DFT results

Formula  Symmetry  Method  Remark  Theoretical electronic band gap [eV]  expt.
K3SmSb2  Ibam  HSE06 hybrid DFT  4f levels left out  1.8  -
PtN2  Pa-3, cubic  HSE06 hybrid DFT  -  2.5  -
SrC2  R-3m  HSE06 hybrid DFT  -  3.0  -
Be3MgSiB3P3O18  P-6c2, hexagonal  HSE06 hybrid DFT  -  7.6  -
Os2Sr2O7  Fd-3m, cubic  HSE06 hybrid DFT  -  1.0  -
TiBaN2  P4/nmm, tetragonal  r2SCAN meta-GGA  -  1.0  -
NiGe2O5  P-1, triclinic  HSE06 hybrid DFT  -  3.6  -
Nb2RhO7  P21/c, monoclinic  r2SCAN+rVV10  -  0.0  -
Mo5Cr2LuO12  R3, rhombohedral  r2SCAN+U  -  2.7  -
Os2Cs4O3Br9  I4/mmm, tetragonal  HSE06 hybrid DFT  -  1.6  -
Sc2Mn2S5  I-4, tetragonal  r2SCAN+rVV10  -  1.6  -
CF4  I-42m, tetragonal  r2SCAN+rVV10  -  10.5  -
Co6RhPt  P-6m2  r2SCAN meta-GGA  -  0.0  -
PtMgLa2Se5  Cc, monoclinic  r2SCAN+rVV10  -  1.1  -
Ti2CuLa2O8  Cmmm, orthorhombic  HSE06 hybrid DFT  -  2.4  -
LiBeP  P4/nmm  HSE06 hybrid DFT  -  1.8  -
Ir3RhZn2S8  P-43m, cubic  HSE06 hybrid DFT  -  1.9  -
SiB2O5  P3121  r2SCAN+rVV10  -  7.1  -
Ta2Mn2Ba4O11F  P42/mmc, tetragonal  HSE06 hybrid DFT  -  1.3  -
MgSiO3  C2/m, monoclinic  HSE06 hybrid DFT  -  6.6  MgSiO3 (enstatite, Pbca): band gap 8.8 eV (300 K, normal-incidence specular reflectance)
SnBa4C3  C2/m, monoclinic  HSE06 hybrid DFT  -  0.6  -
CaSr2H6  P-62m, hexagonal  HSE06 hybrid DFT  -  4.2  -
Al5In4Be4LiSi6N20  Pc, monoclinic  r2SCAN meta-GGA  -  3.6  -
Sr3CaH6F2  F-43m  HSEsol  -  3.0  -